{"formula": "trigonal Ga2AlPAs2", "sg": "No. 156", "case": "at 3 GPa", "xc": "LAK", "harmonic average of the effective mass of holes over crystal directions [mₑ]": 0.244}
{"formula": "triclinic C11H15CuCl2N2O2", "sg": "No. 1", "xc": "rVV10", "remark": "doubtful: the cell isn't fully relaxed", "harmonic average of the effective mass of holes over crystal directions [mₑ]": 3.327}
{"formula": "tetragonal K2CdGeSe4", "sg": "No. 82", "xc": "PBEsol", "harmonic average of the effective mass of holes over crystal directions [mₑ]": 0.607, "median of the optical transition energies [eV]": 4.850}
{"formula": "triclinic Ca10N4SeS3", "sg": "No. 1", "xc": "SCAN", "remark": "doubtful", "harmonic average of the effective mass of holes over crystal directions [mₑ]": 1.776}
{"formula": "monoclinic C14H18Au2Cl4N2", "sg": "No. 12", "case": "+1.5% biaxial strain in the (001) plane", "xc": "r2SCAN+D3(BJ)", "remark": "doubtful", "harmonic average of the effective mass of holes over crystal directions [mₑ]": 1.638}
{"formula": "wurtzite ZnTe", "sg": "No. 186", "case": "+1% uniaxial strain along [11-20]", "observed": "unstrained ZnTe (F-43m): hole mass = 0.68 m_e", "xc": "PBEsol", "harmonic average of the effective mass of holes over crystal directions [mₑ]": 0.237, "E_strain [meV/atom]": 0.456, "applied uniaxial stress (σ > 0 for tension) [GPa]": 0.644}
{"formula": "trigonal InAlPAs", "sg": "No. 156", "case": "+1.5% uniaxial strain along [1-100]", "xc": "r2SCAN+D3(BJ)", "harmonic average of the effective mass of holes over crystal directions [mₑ]": 0.245, "E_strain [meV/atom]": 1.690, "applied uniaxial stress (σ > 0 for tension) [GPa]": 1.543}
{"formula": "rhombohedral CaZrO3", "sg": "No. 167", "xc": "r²SCAN", "harmonic average of the effective mass of holes over crystal directions [mₑ]": 0.779}
{"formula": "monoclinic Ge6SnSi3C6", "sg": "No. 6", "case": "-1% biaxial strain in the (001) plane", "xc": "rSCAN", "remark": "doubtful", "harmonic average of the effective mass of holes over crystal directions [mₑ]": 0.472}
{"formula": "orthorhombic W3MoSe6Te2", "sg": "No. 25", "case": "+2.25% shear strain between [010] and [001]", "xc": "r2SCAN+D3(BJ)", "harmonic average of the effective mass of holes over crystal directions [mₑ]": 0.603, "E_strain [meV/atom]": 0.604, "shear stress τ [GPa]": 0.372}
{"formula": "tetragonal Li2UO4", "sg": "No. 139", "xc": "rVV10+U", "remark": "doubtful", "harmonic average of the effective mass of holes over crystal directions [mₑ]": 5.751}
{"formula": "orthorhombic Sr3SiH2", "sg": "No. 63", "xc": "PBEsol", "remark": "doubtful: the gap is so narrow that the bands may be inverted", "harmonic average of the effective mass of holes over crystal directions [mₑ]": 0.330}
{"formula": "hexagonal Mg2Lu2O5", "sg": "No. 194", "xc": "SCAN", "harmonic average of the effective mass of holes over crystal directions [mₑ]": 1.616, "median of the optical transition energies [eV]": 9.616}
{"formula": "rhombohedral MgSc2S4", "sg": "No. 166", "case": "on the lattice of MgAl2S4", "xc": "rev-vdW-DF2", "harmonic average of the effective mass of holes over crystal directions [mₑ]": 1.043}
{"formula": "hexagonal Rb2AgCuTe2", "sg": "No. 187", "xc": "PBEsol", "harmonic average of the effective mass of holes over crystal directions [mₑ]": 0.128, "Hill-averaged shear modulus G_H [GPa]": 16.85, "VRH-averaged elastic modulus E [GPa]": 42.43, "C11 [GPa]": 76.29, "C12 [GPa]": 34.35}
{"formula": "orthorhombic N2O", "sg": "No. 62", "case": "+3.38% shear strain between [001] and [100]", "xc": "rev-vdW-DF2", "remark": "doubtful", "harmonic average of the effective mass of holes over crystal directions [mₑ]": 7.758}